First-principles data

* diamond cubic silicon, Se-O pair (Se_Si–O_i), charge +2, atom: Se with 4 Si at 2.43 to 2.53 Å and 1 O at 2.92 Å, part of the defect: r2SCAN ΔSCF (remark: such values missed their lab check, which had only other elements; one k-point can split like atoms by about 0.3 eV) initial-state component of the Se 3d XPS chemical shift, referenced to selenium substituting for silicon in the 0 charge state 1.10 eV